Computed values

palladium [#225], vacancy-trapped sulfur, vacancies in thermal equilibrium, S2 partial pressure of 1 bar, neglecting compound formation by PBEsol on rescaled r²SCAN geometries (remark: not checked against measurements; run without spin, though r2SCAN would give the crystal moments; beyond the dilute limit, so only a formal value) → log₁₀ c_eq (dissolved S atoms per host atom, T = 100 °C) 7.7, log₁₀ c_eq (dissolved S atoms per host atom, T = 400 °C) 2.7, log₁₀ c_eq (dissolved S atoms per host atom, T = 800 °C) 0.5
scandium trialuminide [#221], S in an interstitial position (S(i)), at 1 bar S2, assuming no compound formation by RPBE on rescaled r²SCAN geometries (remark: not checked against measurements) → log₁₀ c_eq (dissolved S atoms per host atom, T = 100 °C) -26.4, log₁₀ c_eq (dissolved S atoms per host atom, T = 400 °C) -16.4, log₁₀ c_eq (dissolved S atoms per host atom, T = 800 °C) -11.8
ruthenium monosilicide [#221], S in an interstitial position (S(i)), at 1 bar S2, assuming no compound formation by PBEsol on rescaled r²SCAN geometries (remark: not checked against measurements; the small cell strains the interstitial, raising its energy) → log₁₀ c_eq (dissolved S atoms per host atom, T = 100 °C) -79.5, log₁₀ c_eq (dissolved S atoms per host atom, T = 400 °C) -46.1, log₁₀ c_eq (dissolved S atoms per host atom, T = 800 °C) -30.5
iridium [#225], vacancy-trapped sulfur, vacancies in thermal equilibrium, H2S and H2 partial pressures of 1 bar each, neglecting compound formation by r2SCAN meta-GGA (remark: not checked against measurements) → log₁₀ c_eq (dissolved S atoms per host atom, T = 100 °C) -37.6, log₁₀ c_eq (dissolved S atoms per host atom, T = 400 °C) -21.5, log₁₀ c_eq (dissolved S atoms per host atom, T = 800 °C) -13.9
copper [#225], S in an interstitial position (S(i)), at 1 bar S2, assuming no compound formation by RPBE on rescaled r²SCAN geometries (remark: not checked against measurements) → log₁₀ c_eq (dissolved S atoms per host atom, T = 100 °C) -32.5, log₁₀ c_eq (dissolved S atoms per host atom, T = 400 °C) -20.1, log₁₀ c_eq (dissolved S atoms per host atom, T = 800 °C) -14.4